Calculated properties

r2SCANh gives neutral antisite As on the B sublattice (site 2 of 4) in Ga₂B₄As₃Sb₃ (P3m1, trigonal) (36-atom supercell) (remark: doubtful) a net magnetic moment of the simulation cell (spin only) of 0.000 μ_B.

DFT (r2SCAN) gives a neutral In vacancy defect (site 2 of 3) in In₃Al₅PAs₇ (Pm, monoclinic) (32-atom supercell) (remark: doubtful: the moment doesn't fit the electron count, so bands are partly filled on this k-mesh) a net magnetic moment of the simulation cell (spin only) of 0.890 μ_B and a maximum local spin moment of 0.284 μ_B.

DFT (r2SCAN) predicts that Sn on the Nb site in NbVO₅ (C2/m, monoclinic) (1-in-6 replacement) has a net magnetic moment of the simulation cell (spin only) of 1 μ_B and a maximum local spin moment of 0.588 μ_B.

AK13 gives In on the Mo site (next to 1 S, 2 Se and 3 Te) in Mo₃S₂SeTe₃ (Cm, monoclinic) (1-in-15 replacement) a net magnetic moment of the simulation cell (spin only) of 2.998 μ_B and a maximum local spin moment of 0.612 μ_B.

DFT-PBEsol gives Al on the Pb site in Pb₃Zn₃V₂TeO₁₄ (P321, trigonal) (1-in-6 replacement) a net magnetic moment of the simulation cell (spin only) of 1 μ_B and a maximum local spin moment of 0.144 μ_B.

DFT-PBEsol gives Hf on the Mg site in MgGeP₂ (I-42d, tetragonal) (1-in-8 replacement) (remark: doubtful) a net magnetic moment of the simulation cell (spin only) of 0.415 μ_B and a maximum local spin moment of 0.100 μ_B.

DFT-PBEsol gives W on the Ca site in K2NiF4-type Ca₂SiO₄ (1-in-10 replacement) a net magnetic moment of the simulation cell (spin only) of 2 μ_B and a maximum local spin moment of 1.073 μ_B.

optPBE-vdW predicts that a neutral Co vacancy defect in YMnCo₄ (F-43m, cubic) (24-atom supercell) (remark: doubtful) has a net magnetic moment of the simulation cell (spin only) of 35.82 μ_B.